First-principles data

Calculations on CdUTiO6 (space group No. 163) with r2SCAN yield a mean atomic volume of 13.1 Å3/atom. With r2SCAN, we obtain for CaY2 (space group No. 63) a mean atomic volume of 36.0 Å3/atom. Calculations on BaPt2Al3 (space group No. 12) with r2SCAN yield an average volume of barium atoms by Bader partitioning of 26.5 Å^3, an average volume of platinum atoms by Bader partitioning of 36.5 Å^3 and an average volume of aluminum atoms by Bader partitioning of 9.3 Å^3. With r2SCAN, we obtain for La2Rh3CuSi4 (space group No. 115) a copper 3d occupation number per atom of 9.7, a centre of gravity of the occupied Cu 3d states with respect to the Fermi energy of -3.51 eV, a silicon 3p occupation number per atom of 2.8 and a centre of gravity of the occupied Si 3p states with respect to the Fermi energy of -3.32 eV.